Simulation summary

Formula	Space group	System	Theory	Remark	Result
dehydrated a-SiO2 surface carrying free OH groups (1.4 per nm²) alongside strained, exposed Si atoms	-	C atom (in C5HF6O2; bonded to H and 2 C) of reacted hexafluoroacetylacetone (enol) (split into C5HF6O2 (on Si) and H (on O)), adsorbate coverage of 0.69 per nm²	r2SCAN ΔSCF on r2SCAN+rVV10 geometries	its lab check passed, but had no case like this; one small patch, and a learned potential made the glass; the surface is metastable, as it has a lower form; other products may be lower	C 1s core-level binding energy (CLBE, from the surface's pre-adsorption vacuum level, aligned to one measured peak) 291.22 eV
isolated In⁰–Ba⁰ atom pair	-	lowest-lying state found, measured from the free-atom dissociation limit	scalar-relativistic LDA	not checked against measurements	V(r = 2.4 Å) 0.905 eV; V(r = 2.6 Å) -0.282 eV; V(r = 2.8 Å) -0.861 eV
cubic Ir	Fm-3m, #225	unsupported 0.77-nm-thick nanosheet with (100) faces, made, slab of 4 atomic layers, ordered F adlayer (6.7 atoms/nm²) on the top surface, 300 K, transport along [011]	RPBE on rescaled r2SCAN geometries	not checked against measurements	width-normalized ballistic conductance 14.3 G₀/nm; G_ballistic/A 1.42 ×10¹⁵ S/m²; bulk-normalized ballistic conductance per area 0.713; σ/σ_bulk in the constant relaxation time approximation with τ = τ_bulk 0.400; ballistic conductance ratio G/G_clean (same crystallographic direction) 0.650
clean CoSi2(111) with the surface stacking sequence Si/Co/Si	-	B atom (in BF2; bonded to 2 F, and to Co of the surface) of reacted BF3 (split into BF2 (on Co) and F (on Si)), adsorbate coverage of 0.91 per nm²	RPBE ΔSCF on r2SCAN+rVV10 geometries	its lab check passed, but had no case like this; other products may be lower	B 1s core-electron binding energy (CEBE) from EF on a scale anchored to one measured line 191.58 eV